DFT results

At the r²SCAN+SOC level, a neutral W vacancy defect in CuRuW2Nb4 (R-3m, rhombohedral) (32-atom cell, from the pure elements) (remark: doubtful: it includes the strain energy of another functional's geometry) shows an E_form of 1.38 eV.

According to LDA, a neutral Y vacancy defect in ScYB4 (P6/mmm, hexagonal) (24-atom cell, from the pure elements) (remark: doubtful: it includes the strain energy of another functional's geometry) has an E_form of 4.86 eV.

At the r2SCAN level, a neutral Al interstitial in Ga5AlN5As (P3m1) (48-atom cell, from the pure elements) (remark: doubtful: it includes the strain energy of another functional's geometry) shows an E_form of 1.36 eV.

At the LDA level, a neutral Mg-on-Zn antisite (site 2 of 7) in MgZn7S7Te (P1) (32-atom cell, from the pure elements) (remark: doubtful: it includes the strain energy of another functional's geometry) shows an E_form of -1.26 eV.